* HfMoGe4 in C2/m, on the lattice of NbMoGe4: HSE03 average DOS within approximately ±0.2 eV of the Fermi level 0.265 states/eV per atom
* orthorhombic TaV3Mo4 intermetallic in Pmmm, orthorhombic: DFT (LDA) average DOS within approximately ±0.2 eV of the Fermi level 0.670 states/eV per atom
* tetragonal MgWRh2 intermetallic in P4/mmm, tetragonal, (100)-plane biaxial strain: +4.5%, cell clamped out of plane: DFT-PBEsol average DOS within approximately ±0.2 eV of the Fermi level 0.703 states/eV per atom, average electron speed at the Fermi level 4.577 10⁵ m/s, energy relative to the unstrained structure 64.44 meV per atom, mean in-plane stress σ_∥ (positive = tensile) 13.97 GPa
* cubic SrMg4Sc intermetallic in F-43m, cubic, +2.4% [110] uniaxial strain, lateral dimensions fixed: DFT (LDA) average DOS within approximately ±0.2 eV of the Fermi level 0.946 states/eV per atom
* Hf2V2CN3 in P4/mmm: r2SCAN-L average DOS within approximately ±0.2 eV of the Fermi level 0.419 states/eV per atom, spin polarisation of the electronic states near the Fermi level 37.55 %
* orthorhombic VGa intermetallic in Cmcm, orthorhombic, +1.5% (001) biaxial strain: DFT-r2SCAN average DOS within approximately ±0.2 eV of the Fermi level 0.510 states/eV per atom, average electron speed at the Fermi level 2.956 10⁵ m/s, energy relative to the unstrained structure 4.061 meV per atom, mean in-plane stress σ_∥ (positive = tensile) 2.976 GPa
* trigonal Sn2S2SeTe in P3m1, trigonal, [1-100] axis strained uniaxially by +1%: LDA (VWN) average DOS within approximately ±0.2 eV of the Fermi level 0.230 states/eV per atom
* trigonal Zr6C2N in P-31m, trigonal: DFT-HSE06 average DOS within approximately ±0.2 eV of the Fermi level 0.634 states/eV per atom